Compound & Symmetry & Theory & Result \\
\hline
CaZn2SiH2 & P-3m1 & DFT-r2SCAN & calculated band gap Eg 0.0 eV \\
MoCaO₃F₂ & Cc, No. 9 & DFT-r2SCAN & magnetic moment per atom 0.0 μB per atom \\
HgSrTeS & Cmc2₁, No. 36 & vdW-DF-cx & E_f -1.1 eV atom⁻¹ \\
Ti₂ScNaO₆ & Pmn2₁, No. 31 & DFT-HSE06 & optical dielectric constant 5.14; lowest optical phonon frequency at Γ 91 1/cm; highest phonon frequency at Γ with the non-analytical term correction 844 1/cm \\
NaLiB₂F₈ & Pmma, No. 51 & DFT-r2SCAN & calculated band gap Eg 9.1 eV \\
Mn₂ThBa₂As₄ & C2/m, No. 12 & r2SCAN, averaged at 300 K & average hole effective mass 0.68 mₑ \\
PdCa & Cmcm, No. 63 & DFT-r2SCAN & theoretical density 5.24 g/cm³; energy relative to competing phases -10 meV atom⁻¹; cohesion energy 3.76 eV atom⁻¹; DOS(EF) 0.30 per eV per atom \\
SnNiYLi & F-43m, No. 216 & r2SCAN+rVV10 & theoretical density 6.61 g/cm³; energy relative to competing phases -6 meV atom⁻¹; cohesion energy 4.21 eV atom⁻¹ \\